With rev-vdW-DF2, we obtain for the band of the wag of NH2 bonded to Hf and N (mixed with the bend of OH bonded to Hf and Si; one mode per cell) at the reacting site after the step O-HfCl3* + N2H4 → O-HfCl2(NHNH2)* + HCl (earlier: HfCl4 binds at O-H and loses Cl as HCl) on α-cristobalite SiO2(101) with 4.9 single silanols per nm² (1.6 nm² cell) (remark: such values missed their lab check in r2SCAN+rVV10; the product may have lower forms) a vibrational frequency in the harmonic approximation of 1030 cm-1.